DFT results

When an O atom (bonded to 1 In and 2 Ga; 2.64 Å from the defect) at an O vacancy holding one H (charge -1; as H on metal; the missing O was bonded to 2 In and 1 Ga; nearest metals Ga at 1.6 Å, In at 2.3 Å, Ga at 3.3 Å, In at 3.6 Å and In at 3.7 Å) in amorphous InGaZnO4 of low density (4.75 g/cm³) is calculated with r2SCAN (remark: such values missed their lab check; a learned potential made the glass; metals trap two of the electrons, and in HSE06 such forms are almost never as stable as charge +1), the C_Q(¹⁷O) is 5.39 MHz and the electric field gradient asymmetry parameter is 0.25.